First-principles data

## Mo3CrNb2 [R-3m, no. 166]
PET-OMat-S (machine-learned potential) results
compression modulus: 209 GPa